First-principles data

In4NP3, (11-20)-oriented film, ~10 Å thick
functional: r²SCAN
EA: 4.47 eV

ZnTlLiSe2 (110) [C2/m], film thickness 11.6 Å
functional: GGA-PBEsol
EA: 3.75 eV

Zn2Hg2MgTe5 (100) [Imm2], film thickness 8.9 Å
functional: HISS
EA: 3.80 eV

Ac2S2Te (11-20) [P-3m1], film thickness 7.3 Å
functional: r²SCAN
EA: 2.29 eV

barium metatantalate (11-20) [P-31m], film thickness 8.0 Å
functional: r²SCAN
EA: 3.22 eV

AlGaN2 (010) [Cm], film thickness 7.9 Å
functional: HSE06@PBE
EA: 3.10 eV

InGeTe3 [P-31m], ultrathin sheet, 2 monolayers
functional: HSE12
EA: 4.24 eV

lutetium pyrogermanate (110) [C2/m], film thickness 16.1 Å
functional: r²SCAN
EA: 2.92 eV

WSTe, sheet
functional: LAK
EA: 3.54 eV

Pb2CdO2I2 [C2/m], sheet, 1 layer
functional: r2SCAN+rVV10
EA: 2.93 eV

Zn3Hg2S4Se (100) [I-4m2], film thickness 5.9 Å
functional: HISS+SOC
EA: 3.81 eV

Fr2Se, (110) film, about 15 Å thick
functional: HSE12
EA: 1.49 eV

Sn2Te3 [Pnma], sheet, 1 layer
functional: HSE12
EA: 4.81 eV

ZrSnS4 [P21], (100) surface, 18.7 Å film
functional: HSE
EA: 5.67 eV

Y2ScAlN4 [C2/m], (010) surface, 8.1 Å film
functional: GGA-PBEsol
EA: 2.47 eV

cesium nickel bromide (11-20) [P63/mmc], film thickness 11.1 Å
functional: HISS
EA: 3.38 eV